First-principles data

1. alpha-Al2O3 [R-3c], Si on Al's site next to interstitial H, net spin 1 μB at charge -1 and 0 μB at charge -2, in a metastable form at charge -2: DD-r2SCAN (remark: such values missed their lab check) vertical electron photoionization energy of the defect in charge state -2 3.55 eV, vertical PL energy, valence band hole captured by the defect at q = -2 6.60 eV
2. reaction of adsorbed MoCl4 with adsorbed SiI3 to adsorbed MoCl3 and adsorbed SiClI3 on Si-terminated hexagonal MoSi2(10-11): harmonic transition-state theory on optB88-vdW//rev-vdW-DF2 (remark: the same calculation in rev-vdW-DF2 missed its lab check on barriers; the surface itself rearranges; a lower path, on which other bonds change too, may exist) log10 of the reverse reaction rate per site in s⁻¹ at unit coverages and 300 °C 1.8